CsCl-type LiAg (space group Pm-3m); r²SCAN; √⟨u²⟩ per Cartesian component for Li at 0 K: 0.091 Å; √⟨u²⟩ per Cartesian component for Ag at 0 K: 0.051 Å
cesium manganese chloride (CsMnCl3) (space group R-3m, rhombohedral), at a temperature of 300 K; r2SCAN+U+rVV10; single-grain lattice thermal conductivity κl (a axis, 100 nm grain): 0.63 W/mK; b-axis lattice thermal conductivity of a single 100 nm grain: 0.63 W/mK; lattice contribution to the thermal conductivity along c within one grain of size 100 nm: 0.87 W/mK
Bi3S6Sb (space group Cmc2_1, orthorhombic); r²SCAN (remark: signs depend on the cell's orientation); NLO coefficient d31: 60.1 pm/V; NLO coefficient d33: -31.7 pm/V; NLO coefficient d32: 20.9 pm/V
H6K2O6Sn (space group R-3, rhombohedral); HSE; optical dielectric constant: 2.54; optical index n: 1.59; optical birefringence: 0.026; below-gap reflectance: 0.052; electronic dipole polarizability: 12.6 Å³ per formula unit